Computed values

When a vacancy of oxygen at the 180-degree domain wall on (010) in polar orthorhombic (Pca21) Hf$_{0.5}$Zr$_{0.5}$O$_{2}$ (with the tetragonal pattern reversed and the polar layers in register, which is locally Pbca, cations ordered in planes that alternate along c, charge +1, defect at (0.25, 0.75, 0.25) of the non-polar parent's cell, 3-fold O site, one defect per 53 Å² of wall) is calculated with HSE06 on r²SCAN+rVV10 geometries (remark: not checked against measurements; an electronic state is unsure; uncorrected for its images' field, which can attract the wall), the trapping energy of the defect at the domain wall, positive if attractive is 0.001 eV and the magnitude of the energy change of the defect from one domain to the other is 0.001 eV.
When N_O at the 180° domain wall on (010) in polar orthorhombic HfO$_{2}$ (space group Pca2_1) (unflipped tetragonal distortion, zero polar-layer shift across the wall, q = -1, defect at x = 0.25, y = 0.25, z = 0.25 of the nonpolar parent cell, 4-fold O site, areal density 1/(53 Å²) on the wall) is calculated with r²SCAN on r²SCAN+rVV10 geometries (remark: not checked against measurements; uncorrected for its images' field, which can attract the wall), the trapping energy of the defect at the domain wall, positive if attractive is 0.004 eV and the magnitude of the energy change of the defect from one domain to the other is 0.001 eV.
We ran LDA on r²SCAN+rVV10 geometries on Ta in place of Hf at the 180° domain wall on (100) in polar orthorhombic (Pca21) HfO2 (with the tetragonal pattern kept and the polar layers in register, charge +1, defect at (0, 0, 0) of the non-polar parent's cell, one defect per 51 Å² of wall) (remark: not checked against measurements; the fixed cell favours places midway through a step; uncorrected for its images' field, which can attract the wall) and found that its trapping energy of the defect at the domain wall, positive if attractive is 0.052 eV.
We ran r²SCAN+rVV10 on Ge in place of Al at the 180° domain wall on (10-10) in wurtzite AlN (the zigzag inversion boundary IDB*, charge +1, one defect per 185 Å² of wall) (remark: not checked against measurements; uncorrected for its images' field, which can attract the wall) and found that its trapping energy of the defect at the domain wall, positive if attractive is 0.017 eV and its magnitude of the energy change of the defect from one domain to the other is 0.000 eV.
When Al substituting for Hf paired with an O vacancy at the 180° domain wall on (010) in polar orthorhombic (Pca2₁) HfO$_{2}$ (Pbca-like DW, reversed tetragonal mode, in-register polar layers, q = +1, pair at nonpolar parent positions (0, 0, 0) and (-0.25, -0.25, -0.25), O site (CN = 3), A$_{DW}$ = 53 Å² per pair) is calculated with HSE06 on r²SCAN+rVV10 geometries (remark: not checked against measurements; the defect partly reverses its neighbours; the defect changes its form as the wall passes; a layer can be half reversed, so the wall's places are only nominal; uncorrected for its images' field, which can attract the wall), the trapping energy of the defect at the domain wall, positive if attractive is -0.069 eV.
We ran r²SCAN on r²SCAN+rVV10 geometries on Sr substituting for Hf paired with an O vacancy at the 180° domain wall on (100) in polar orthorhombic (Pca2₁) HfO$_{2}$ (with the tetragonal pattern reversed and the polar layers in register, charge 0, defect at (0, 0, 0) and (0.25, -0.25, 0.25) of the non-polar parent's cell, 3-fold O site, one defect per 51 Å² of wall) (remark: not checked against measurements; the wall slides freely from some places) and found that its trapping energy of the defect at the domain wall, positive if attractive is 1.350 eV.
We ran PBEsol on r²SCAN+rVV10 geometries on Al substituting for Hf paired with an O vacancy at the 180° domain wall on (010) in polar orthorhombic (Pca2₁) Hf$_{0.5}$Zr$_{0.5}$O$_{2}$ (with the tetragonal pattern reversed and the polar layers in register, which is locally Pbca, cations ordered in planes that alternate along c, charge +1, defect at (0, 0, 0) and (0.25, -0.25, -0.25) of the non-polar parent's cell, 3-fold O site, one defect per 53 Å² of wall) (remark: not checked against measurements; uncorrected for its images' field, which can attract the wall) and found that its trapping energy of the defect at the domain wall, positive if attractive is -0.004 eV and its magnitude of the energy change of the defect from one domain to the other is 0.698 eV.
We ran r²SCAN on r²SCAN+rVV10 geometries on Hf in place of Al at the 180° domain wall on (21-30) in wurtzite AlN (an IDB* with a kink every 2½ cells, whose step moves those kinks, at -2% biaxial strain across the polar axis, charge +1, one defect per 81 Å² of wall) (remark: not checked against measurements; uncorrected for its images' field, which can attract the wall) and found that its trapping energy of the defect at the domain wall, positive if attractive is 0.015 eV and its magnitude of the energy change of the defect from one domain to the other is 0.000 eV.
When yttrium substituted for hafnium and complexed with one oxygen vacancy at the head-to-tail 90° (011) domain boundary in orthorhombic HfO$_{2}$ (space group Pca21) (a twin that exchanges b and c, by the operation (a,c,b), charge +1, defect at (0, 0, 0) and (0.25, -0.25, -0.25) of the non-polar parent's cell, 3-fold O site, one defect per 74 Å² of wall) is calculated with PBEsol on r²SCAN+rVV10 geometries (remark: not checked against measurements; the periodic cell distorts the wall's potential step; the wall slides freely from some places; uncorrected for its images' field, which can attract the wall), the trapping energy of the defect at the domain wall, positive if attractive is 0.664 eV.
When H_O at the 180° domain wall on (010) in polar orthorhombic HfO$_{2}$ (space group Pca2_1) (Pbca-type wall with reversed tetragonal displacements and in-register polar layers, defect of charge +1 at fractional coordinates (0.25, 0.25, 0.25) of the nonpolar parent, 4-fold oxygen site, wall area per defect 53 Å²) is calculated with r²SCAN+rVV10 (remark: not checked against measurements; uncorrected for its images' field, which can attract the wall), the trapping energy of the defect at the domain wall, positive if attractive is -0.001 eV and the magnitude of the energy change of the defect from one domain to the other is 0.000 eV.
We ran HSE06 on r²SCAN+rVV10 geometries on two paired substitutional Sc on Al sites at the 180° domain boundary on the (11$\bar{2}$0) plane in wurtzite AlN (armchair IDB, pair at (0.333, 0.667, 0) and (-0.667, -0.333, 0) of nonpolar parent cell, total charge 0, DW area 107 Å²/pair) (remark: not checked against measurements) and found that its trapping energy of the defect at the domain wall, positive if attractive is 0.036 eV and its magnitude of the energy change of the defect from one domain to the other is 0.000 eV.
When a vacancy of O at the 180° domain wall on (010) in polar orthorhombic (Pca21) ZrO2 (with the tetragonal pattern reversed and the polar layers in register, which is locally Pbca, charge 0, defect at (0.25, 0.75, 0.25) of the non-polar parent's cell, 3-fold O site, one defect per 54 Å² of wall) is calculated with r²SCAN+rVV10 (remark: not checked against measurements), the trapping energy of the defect at the domain wall, positive if attractive is 0.015 eV and the magnitude of the energy change of the defect from one domain to the other is 0.001 eV.
We ran HSE06 on r²SCAN+rVV10 geometries on an associated pair of B-on-Al and Sc-on-Al defects in wurtzite AlN, located at the 180° domain wall with wall plane (10$\bar{1}$0) ((10-10) IDB*, defect charge q = 0, sites (0.333, 0.667, 0) and (-0.667, -0.333, 0) referred to the non-polar parent structure, wall area per defect 93 Å²) (remark: not checked against measurements) and found that its trapping energy of the defect at the domain wall, positive if attractive is 0.201 eV and its magnitude of the energy change of the defect from one domain to the other is 0.000 eV.
When Sr substituting for Hf paired with an O vacancy at the 180° domain wall on (010) in polar orthorhombic (Pca2₁) Hf$_{0.5}$Zr$_{0.5}$O$_{2}$ (unchanged tetragonal pattern, no offset of the polar layers, alternating (001) cation layers, defect complex of charge 0 at (0, 0, 0) and (0.25, -0.25, 0.25) in the nonpolar parent's unit cell, 3-coordinated O site, one complex per 53 Å² of domain wall) is calculated with r²SCAN on r²SCAN+rVV10 geometries (remark: not checked against measurements; the defect partly reverses its neighbours; the defect changes its form as the wall passes; a layer can be half reversed, so the wall's places are only nominal; the wall slides freely from some places; a lower form on the path isn't counted), the trapping energy of the defect at the domain wall, positive if attractive is 0.459 eV.
We ran PBEsol on r²SCAN+rVV10 geometries on Si in place of Zr at the 180° domain wall on (100) in polar orthorhombic (Pca21) ZrO2 (with the tetragonal pattern kept and the polar layers in register, charge 0, defect at (0, 0, 0) of the non-polar parent's cell, one defect per 51 Å² of wall) (remark: not checked against measurements; the defect partly reverses its neighbours; the two domains differ here, though by symmetry they shouldn't; the wall slides freely from some places; the fixed cell favours places midway through a step) and found that its trapping energy of the defect at the domain wall, positive if attractive is 0.376 eV.
We ran LDA on r²SCAN+rVV10 geometries on W_Hf at the 180° domain wall on (010) in polar orthorhombic Hf$_{0.5}$Zr$_{0.5}$O$_{2}$ (space group Pca2_1) (with tetragonal displacements inverted across the wall and no slip of the polar layers, giving local Pbca order, alternating cation planes normal to c, charge state +2, defect occupying (0, 0, 0) in reduced coordinates of the nonpolar parent, 53 Å² of wall per defect) (remark: not checked against measurements; uncorrected for its images' field, which can attract the wall) and found that its trapping energy of the defect at the domain wall, positive if attractive is -0.010 eV and its magnitude of the energy change of the defect from one domain to the other is 0.001 eV.
When a proton bound to O at the head-to-tail 90° domain wall on (101) in tetragonal PbTiO3 (charge state +1, defect at fractional coordinates (0.5, 0, 0.5) of the nonpolar parent cell, one defect per 89 Å² of domain wall) is calculated with HSE06 on r²SCAN+rVV10 geometries (remark: not checked against measurements; the periodic cell distorts the wall's potential step; uncorrected for its images' field, which can attract the wall), the trapping energy of the defect at the domain wall, positive if attractive is 0.129 eV and the magnitude of the energy change of the defect from one domain to the other is 0.001 eV.
We ran r²SCAN on r²SCAN+rVV10 geometries on H in place of O at the 180° domain wall on (010) in polar orthorhombic (Pca21) Hf0.5Zr0.5O2 (with the tetragonal pattern kept and the polar layers in register, cations ordered in planes that alternate along c, charge +1, defect at (0.25, 0.75, 0.25) of the non-polar parent's cell, 3-fold O site, one defect per 53 Å² of wall) (remark: not checked against measurements; uncorrected for its images' field, which can attract the wall) and found that its trapping energy of the defect at the domain wall, positive if attractive is 0.055 eV and its magnitude of the energy change of the defect from one domain to the other is 0.018 eV.
When Y substituting for Al paired with O substituting for N at the 180° domain wall on (10$\bar{1}$0) in wurtzite AlN ((10-10) IDB*, defect charge q = +1, sites (0.333, 0.667, 0) and (-0.333, 0.333, 0) referred to the non-polar parent structure, wall area per defect 93 Å²) is calculated with PBEsol on r²SCAN+rVV10 geometries (remark: not checked against measurements; uncorrected for its images' field, which can attract the wall), the trapping energy of the defect at the domain wall, positive if attractive is 0.209 eV and the magnitude of the energy change of the defect from one domain to the other is 0.000 eV.
When a vacancy of O at the head-to-tail 90° domain wall on (011) in polar orthorhombic (Pca21) HfO2 (a twin that exchanges b and c, by the operation (a,c,b), charge 0, defect at (0.25, 0.75, 0.75) of the non-polar parent's cell, 3-fold O site, one defect per 74 Å² of wall) is calculated with HSE06 on r²SCAN+rVV10 geometries (remark: not checked against measurements; the wall slides freely from some places), the trapping energy of the defect at the domain wall, positive if attractive is 0.253 eV.
When N_O at the 180° domain wall on (100) in polar orthorhombic ZrO$_{2}$ (space group Pca2_1) (unflipped tetragonal distortion, zero polar-layer shift across the wall, q = -1, defect at x = 0.25, y = 0.75, z = 0.25 of the nonpolar parent cell, 3-fold O site, areal density 1/(51 Å²) on the wall) is calculated with HSE06 on r²SCAN+rVV10 geometries (remark: not checked against measurements; the fixed cell favours places midway through a step; uncorrected for its images' field, which can attract the wall), the trapping energy of the defect at the domain wall, positive if attractive is 0.102 eV.
We ran PBEsol on r²SCAN+rVV10 geometries on Ta in place of Ti at the 180° domain wall on (100) in tetragonal BaTiO3 (with a and b clamped to SrTiO3, charge +1, defect at (0.5, 0.5, 0.5) of the non-polar parent's cell, one defect per 65 Å² of wall) (remark: not checked against measurements; uncorrected for its images' field, which can attract the wall) and found that its trapping energy of the defect at the domain wall, positive if attractive is 0.007 eV and its magnitude of the energy change of the defect from one domain to the other is 0.000 eV.
When Ga in place of Al at the 180° domain wall on (10-10) in wurtzite AlN (the zigzag inversion boundary IDB*, charge 0, one defect per 93 Å² of wall) is calculated with LDA on r²SCAN+rVV10 geometries (remark: not checked against measurements), the trapping energy of the defect at the domain wall, positive if attractive is 0.001 eV and the magnitude of the energy change of the defect from one domain to the other is 0.000 eV.
We ran LDA on r²SCAN+rVV10 geometries on Mg substituting for Al paired with O substituting for N at the 180° domain wall on (21$\bar{3}$0) in wurtzite AlN (IDB* structure, kink-kink separation 2.5 cells, kink-mediated wall motion using the existing kinks, charge q = 0, defect at (0.333, 0.667, 0) + (0.333, 0.667, -0.5) in nonpolar-parent fractional coordinates, areal density 1/(82 Å²) on the wall) (remark: not checked against measurements) and found that its trapping energy of the defect at the domain wall, positive if attractive is 0.091 eV and its magnitude of the energy change of the defect from one domain to the other is 0.490 eV.